First-principles data

CH3CH2OH(ads) → CH3CHOH(ads) + H(ads) on Ru(0001) at a CH2CHCH2 precoverage of 2.9 nm⁻², 1.02 nm² cell / harmonic transition-state theory on r2SCAN+rVV10//rev-vdW-DF2 (remark: the same calculation in rev-vdW-DF2 missed its lab check on clean surfaces' barriers) / log10 of the forward rate constant in s⁻¹ (200 °C): 4.6 / log10 of the forward rate constant in s⁻¹ (300 °C): 5.9 / log10 of the forward rate constant in s⁻¹ (400 °C): 6.9 / log10 of the backward rate constant in s⁻¹ (300 °C, per site at unit coverages): 2.8